First-principles data

Compound  Case  Method  Remark  Result
hydroxyl-covered α-Al2O3(1-102) bearing 4.1 bridging and 4.1 terminal OH per nm²  surface Al atom (bonded to 5 O, and to Cl of the adsorbate; 1.6 Å below the adsorbate-free surface's top heavy atom) beside reacted SiH2Cl2 (split into ClH2Si (on O) and Cl (on Al)), θ = 0.82 nm⁻²  r²SCAN ΔSCF on r²SCAN+rVV10 geometries  its lab check passed, but had no case like this; its calibration, in a metal, may not carry over; other products may be lower  Al 2p3/2 core-level binding energy (CLBE, from the surface's pre-adsorption vacuum level, aligned to one measured peak) 79.29 eV
bare AlN(10-10)  surface Al atom (bonded to 3 N, and to Cl of the adsorbate; level with the adsorbate-free surface's top heavy atom; one of 2 alike) beside reacted Si2Cl6 (split into Cl4Si2 (on Al and N) and 2 × Cl (on Al)), coverage 1.08 per nm²  PBEsol ΔSCF on r²SCAN+rVV10 geometries  its lab check passed, but had no case like this; its calibration, in a metal, may not carry over; other products may be lower  Al 2p3/2 core-level binding energy (CLBE, from the surface's pre-adsorption vacuum level, aligned to one measured peak) 79.09 eV
bare Al(111)  surface Al atom (bonded to 7 Al, and to C of the adsorbate; 0.4 Å above the adsorbate-free surface's top heavy atom) beside intact adsorbed hexafluoroacetylacetone (enol), coverage 0.91 per nm²  RPBE ΔSCF on r²SCAN+rVV10 geometries  its lab check passed, but had no case like this  Al 2p3/2 core-level binding energy (CLBE, Fermi-level reference, aligned to one measured peak) 72.79 eV; ΔBE(Al 2p3/2) vs. the substrate peak 0.14 eV